Computed values

Q: What does rev-vdW-DF2 give for Sb substituting for Ge (next to 3 Si and 1 Sn) in SnSi2CGe2 (P3m1) (1 in 8)?
A: The computed E_LUMO − E_HOMO is 0.000 eV.

Task: estimate the r²SCAN+SOC result for W₉Ga₂Si₁₆ (tungsten gallium silicide) (P1, No. 1) (closely spaced dopants).
Answer: computed E_LUMO − E_HOMO 0.000 eV

Task: estimate the LDA result for a Ga dopant on a Si site (next to 1 Si and 3 Sn) in ordered Si₀.₅Ge₀.₂₅Sn₀.₂₅ (P3m1, No. 156) (1 out of 18).
Answer: computed E_LUMO − E_HOMO 0.000 eV

Task: estimate the LDA result for a neutral O vacancy (site 2 of 4) in AgInPt3O8 (R3m) (26-atom cell).
Answer: computed E_LUMO − E_HOMO 0.094 eV

Q: What does PBE give for substitutional P (site 1 of 2) in 4H-Ge (12.5% P-doped)?
A: The computed E_LUMO − E_HOMO is 0.000 eV.

Q: What does HSE06 give for a Nb dopant on a Mo site in a sheet of MoSe₂ (molybdenum selenide) (14.3% Nb-doped)?
A: The computed E_LUMO − E_HOMO is 0.159 eV, the cell spin magnetic moment is 1 μB and the maximum spin magnetic moment on a single atom is 0.152 μB.

Task: estimate the LDA result for a Ti dopant on a Nb site in ScNbSi₂ (scandium niobium silicide) (Pmn2₁, No. 31) (12.5% Ti-doped, at a (010) biaxial strain of -2.4% (ordered structure's axes)).
Answer: computed E_LUMO − E_HOMO 0.000 eV

Q: What does MS2 give for a C dopant on a N site (next to 6 Al) in Sc₄Al₃N₇ (scandium aluminum nitride) (Immm, No. 71) (14.3% C-doped)?
A: The computed E_LUMO − E_HOMO is 0.000 eV.

Task: estimate the PBE+D3(BJ) result for a neutral B vacancy in AlBNP (P3m1, No. 156) (calculated in a cell of 36 atoms).
Answer: computed E_LUMO − E_HOMO 0.000 eV

Q: What does PBE give for a P dopant on an O site (site 2 of 3) in CaMg₄O₅ (calcium magnesium oxide) (R-3m, No. 166) (20% P-doped)?
A: The computed E_LUMO − E_HOMO is 0.000 eV.

Q: What does optB88-vdW give for a neutral Sb-on-Bi antisite in BiSb (R3m) (32-atom cell) (remark: doubtful: the k-points may have missed a band edge, or a crossing of bands)?
A: The computed E_LUMO − E_HOMO is 0.124 eV.

Task: estimate the PBE result for neutral In on the P site (site 6 of 6) in In₅AlP₆ (indium aluminum phosphide) (Pm, No. 6) (calculated in a cell of 24 atoms).
Answer: computed E_LUMO − E_HOMO 0.000 eV